Calculated properties

Ca2NI in P63/mmc, at 1.5 GPa / r2SCAN meta-GGA / relative volume change -2.543 %